## cubic Co₃NiSi₈ (cobalt nickel silicide) in Pm-3m, silver at the nickel position, 1 out of 4
r²SCAN results
lattice constant a: 5.355 Å
doped-site bond distance d_avg, averaged over the 8 nearest neighbours: 2.504 Å
relative change in volume per atom: 1.845 %

## In2AlP3 in P-3m1
PBEsol results
lattice constant a: 3.767 Å
lattice parameter c: 9.205 Å